1. InPdCa(101) surface (space group Pnma, orthorhombic), outermost layer CaPd, subsurface Ca: r2SCAN work function 3.1 eV